compound; space group; system; functional; remark; result
Al; Fm-3m, no. 225; Cu-Cu pair (Cu on Al's site), 108 atoms in the defect-free supercell; r2SCAN meta-GGA; "this method missed its lab check on indium's pairs in Cu and Ag; may not be converged with the k-mesh"; binding energy Eb in the most energetically favorable arrangement identified (positive values indicate attraction) 0.049 eV
4H-SiC; P63mc; O on C's site next to P on C's site, 4H polytype, charge +1, on the C site with 4 Si at 1.89 Å, atom: O with 2 Si at 1.68 to 1.69 Å, part of the defect; HSE06 ΔSCF on r²SCAN geometries; such values missed their lab check; ΔEB(O 1s) relative to O_C (q = +2) -2.31 eV
gas-phase reaction HiPr-amd → CH3CH(CH3)NC(CH3)NC(CH3)CH3 + H2; -; HiPr-amd: N,N'-diisopropylacetamidine; transition-state theory on PBE0-D3(BJ) with Lindemann falloff; the same calculation in ωB97M-V missed its lab check on main-group rates; log10 of the rate constant in s⁻¹ at 300 °C in 100 Pa of N2 -6.9
hydroxylated m-HfO2(-111) with terminal and bridging OH coverages of 2.3 and 2.3 nm⁻²; -; "N atom (in C10H31N5Ta; bonded to 2 C and Ta; one of 4 alike) of reacted Ta(NMe2)5 (turned into C10H31N5Ta (with H from the slab, on Hf and O)), surface coverage 0.76 nm⁻²"; PBEsol ΔSCF on r²SCAN+rVV10 geometries; "not checked against measurements; other products may be lower"; core-level N 1s binding-energy shift (relative to N bonded to 2 C and Ta in gaseous Ta(NMe2)5, the mean over its unlike such atoms) -0.58 eV
a-InGaO (In:Ga = 1:2); -; In atom (bonded to 5 O at 2.04 to 2.24 Å), undefected host, quenched structure no. 1; LAK on r²SCAN geometries; "such values missed their lab check, which had only other elements; a learned potential made the glass"; quadrupole coupling constant C_Q of ¹¹⁵In 375 MHz
a-TiO2 (4.1 OH/nm²); -; tricarbonyl(1,3-cyclohexadiene)ruthenium adsorbed, 1.46 nm² surface unit cell, gas-phase pressure of 10 Pa; transition-state theory on rev-vdW-DF2//r²SCAN+rVV10; "not checked against measurements; one patch of a glass that a learned potential made"; log10 θeq of the intact molecule at 250 °C, neglecting reactions -7.2
amorphous In-Ga-Zn-O (In:Ga:Zn = 1:2:1); -; "Zn atom (neighbours O at 1.87, 1.91 and 2.01 Å; nearest metal Ga at 3.11 Å; 2.41 Å from the defect) at an O vacancy (charge +1; the missing O was bonded to 1 In, 2 Ga and 1 Zn; nearest metals Ga at 1.8 Å, In at 2.4 Å, Ga at 2.4 Å, Zn at 2.4 Å and Ga at 3.5 Å)"; r2SCAN meta-GGA; "a learned potential made the glass; this form is never the stable one in HSE06"; "local s spin magnetization inside the PAW sphere 0.003 electrons; p spin population ρp inside the atom's PAW sphere 0.006 electrons; d contribution to the atomic spin moment inside the PAW sphere 0.006 electrons"
interstitial molecular O2 in amorphous In-Ga-Zn-O with In:Ga:Zn of 3:2:1; -; -; HSE06 (relaxed in HSE06); "a learned potential made the glass; not checked against measurements, and a related check on crystals missed"; "s.d. of the 0/-2 charge transition level (CTL) among sites beside voids 0.24 eV; s.d. of the 0/-1 charge transition level (CTL) among sites beside voids 0.40 eV; s.d. of the -1/-2 charge transition level (CTL) among sites beside voids 0.21 eV"
GaAs(110) passivated with OH on Ga and H on As, one on each top-layer atom; -; reaction O-H* + MoO2Cl2 → O-MoO2Cl* + HCl (first ligand exchange), 1.35 nm² slab cell; transition-state theory on HSE06-D3(BJ)//r²SCAN+rVV10; "r2SCAN+rVV10 missed its lab check on barriers; the products lie above the transition state"; "common logarithm of the rate constant in s⁻¹ for the adsorbed reactant to cross the barrier at 100 °C 5.6; common logarithm of the rate constant in s⁻¹ for the adsorbed reactant to cross the barrier at 200 °C 7.1; common logarithm of the rate constant in s⁻¹ for the adsorbed reactant to cross the barrier at 300 °C 8.2; common logarithm of the rate constant in s⁻¹ for the adsorbed reactant to cross the barrier at 400 °C 8.9"
isolated Mo adatom on the bare MgO(100) surface; -; -; r²SCAN+rVV10; this method missed its lab check on metal adatoms; atomic adsorption energy with respect to the isolated atom (negative means binding) -0.637 eV
AlN; -; point defect Co_Al, isotropic average, -1 charge state, 3 unpaired spins, electron-phonon scattering not included; HSE06 (partly with r²SCAN force constants) + T-matrix and Boltzmann transport; "the same calculation in r2SCAN missed its lab check on dopants that give free carriers; the defect's scattering is probably a little low; leaves out scattering by the defect's spin or reorientation"; "κL at 300 K with 1 × 10¹⁷ defects/cm³ 339 W/mK; κph (T = 300 K, n_def = 1 × 10¹⁸ cm⁻³) 333 W/mK; 300 K lattice thermal conductivity at a defect density of 1E19 cm-3 288 W/mK; lattice thermal conductivity (LTC) with 1 × 10^20 defects/cm^3 at T = 300 K 170 W/mK; κ_lat(300 K) at a defect concentration of 1×10²¹ cm⁻³ 66.5 W/mK"
isolated Ni⁰–Ni⁰ atom pair; -; ΔE = E_pair − ΣE_atom, lowest electronic state identified; scalar-relativistic LDA; not checked against measurements; "interatomic potential at 0.6 Å 621.9 eV; interatomic potential at 0.7 Å 351.8 eV; interatomic potential at 0.8 Å 209.7 eV; interatomic potential at 0.9 Å 123.9 eV; interatomic potential at 1 Å 72.58 eV; interatomic potential at 1.1 Å 41.47 eV"
gas-phase reaction GaCl2(NiPr2) → GaCl2 + NiPr2; -; -; r²SCAN-D4//PBE0-D3(BJ); not checked against measurements; bond dissociation enthalpy, ΔH_298 279.4 kJ mol⁻¹
Pca2₁ ZrO2 with Y on 6.25% and Nb on 6.25% of the cation sites; -; (001) film, in-plane biaxial strain +2%, a single quasi-random Zr28Y2Nb2O64 configuration; r²SCAN+rVV10; -; "average Z*_Born(Y) 4.03 e; average Z*_Born(Zr) 5.38 e; average Z*_Born(Nb) 6.22 e; average Z*_Born(O) -2.68 e"
the gas-phase addition WO2Cl2 + N2H4 → WO(NH2NH)(OH)Cl2; -; -; transition-state theory with Eckart tunneling on PBE0-D3(BJ)//ωB97X-D3(BJ); "not checked against measurements; may be far slower at low pressure"; "log10 of the high-pressure-limit rate constant (cm³ molecule⁻¹ s⁻¹) at 100 °C -19.0; log10 of the high-pressure-limit rate constant (cm³ molecule⁻¹ s⁻¹) at 200 °C -18.3; log10 of the high-pressure-limit rate constant (cm³ molecule⁻¹ s⁻¹) at 300 °C -17.7; log10 of the high-pressure-limit rate constant (cm³ molecule⁻¹ s⁻¹) at 400 °C -17.3"
amorphous In-Ga-Zn-O (In:Ga:Zn = 2:1:3); -; O atom (bonded to 1 In and 2 Zn at 1.84 to 2.09 Å), undefected host, quenched structure no. 2; LAK on r²SCAN geometries; "such values missed their lab check; a learned potential made the glass"; C_Q(¹⁷O) 5.17 MHz
gas-phase reaction RhCp(CO)(NMe3) → RhCp(NMe3) + CO; -; -; CCSD(T)//PBE0-D3(BJ); not checked against measurements; bond dissociation enthalpy, ΔH_298 226.0 kJ mol⁻¹
the aqueous cleavage of the Ti-N bond of Ti(OH)3-NH2 (a cluster model of the oxidised surface of a nitride of Ti) by HF2⁻; -; 3 further explicit waters, etchant at 1 mol/L, a path on which the metal first binds the new group; ωB97M-V/C-PCM//B3LYP-D4; "this method missed its lab check; includes the metal's uptake of water; the metal may hold too few waters"; "reactant-complex free energy at 25 °C, referenced to the free reactants 5.7 kJ mol⁻¹; G(TS1) − G(separated reactants) for Ti–F formation at 25 °C 2.7 kJ mol⁻¹; Gibbs free energy at 25 °C of intermediate Int1 (after the metal binds a new ligand other than water, before bond cleavage) referenced to the infinitely separated reactants -36.5 kJ mol⁻¹; Gibbs free energy of TS2 (Ti–F bond formation) relative to the separated reactants at 25 °C -19.3 kJ mol⁻¹; second-intermediate free energy referenced to the free reactants (bond not yet broken, entering group other than water bonded to the metal, 25 °C) -68.8 kJ mol⁻¹; free energy at 25 °C of the third activated complex (cleavage of the Ti-N bond) with the separated reactants taken as zero -52.7 kJ mol⁻¹"
gas-phase reaction SiF3(OtBu) → SiF3(OH) + Me2C=CH2; -; -; ωB97M-V//PBE0-D3(BJ); not checked against measurements; "Δ‡H at 298 K (one step) 201.8 kJ mol⁻¹; Gibbs free energy of activation at 298 K and 1 bar (one step) 195 kJ mol⁻¹; Gibbs free energy of activation at 500 K and 1 bar (one step) 191 kJ mol⁻¹; Gibbs free energy of activation at 700 K and 1 bar (one step) 188 kJ mol⁻¹"
gaseous HfI; -; name: hafnium monoiodide; B2GP-PLYP-D3(BJ)//ωB97X-D3(BJ); "not checked against measurements; includes a large, rough spin-orbit shift; spin-contaminated"; "IE_v 6.79 eV; adiabatic ionisation energy 6.75 eV"
the gas-phase reaction HfF2 → HfF + F; -; -; PBE0-D3(BJ); -; "interatomic distance from hafnium to the fluorine atom of the leaving ligand in the reactant 1.872 Å; cumulative Wiberg-Mayer bond order of the leaving ligand to the remaining fragment 0.92; relaxed force constant of the dissociating bond 425 N/m; sum of Bader atomic charges over the leaving ligand in the reactant -0.73 e; electronic dissociation energy with fragments kept at their geometries in the reactant 654 kJ mol⁻¹"
TiN (100), bare; -; "reaction [C2H3O2]* + Mo(C6H6)2 → [C2H3O2]Mo(C6H6)* + C6H6 at a full inhibitor layer of acetic acid (bound by AcOH → C2H3O2* + ½ H2; 5.6 per nm²), less one molecule per cell,, lateral cell area: 1.78 nm²"; optB88-vdW//r²SCAN+rVV10; "not checked against measurements; from a constrained structure, not a true saddle"; activation energy Ea referenced to the adsorbed state 3.51 eV
amorphous GeS2; -; reaction Ge-S + H2O → Ge-OH + H-S of one molecule with one Ge-S bond, at one 2.14 Å bond picked for a low transition state and for a low product, with the attacked Ge bonded to 3 S, and the leaving S to 2 Ge at an angle of 100° to the bond; r²SCAN+rVV10; a learned potential made the glass; zero-point energy correction to the pre-reaction complex energy (relative to the free gas and the empty glass) 0.06 eV
a-InZnO (In:Zn = 1:1); -; "O atom (of a hydroxyl; neighbours In at 2.15 Å (which has 6 O), In at 2.16 Å (5 O), In at 2.64 Å (6 O); H at 0.970 Å; 0.97 Å from the defect) at interstitial H (charge +1; as a hydroxyl; nearest metals In at 2.5 Å, In at 2.6 Å, In at 2.9 Å, In at 3.2 Å and Zn at 3.2 Å), smeared by 1 eV, energy axis anchored to the peak position measured for ZnO"; r²SCAN with a full core hole; "not checked against measurements; a learned potential made the glass; includes a lasting rearrangement of the glass"; "σ_peak (O K-edge absorption, 1st of 2 peaks) 1.79 Mb; cross section at the 2nd of 2 maxima in the O K-edge NEXAFS 0.71 Mb"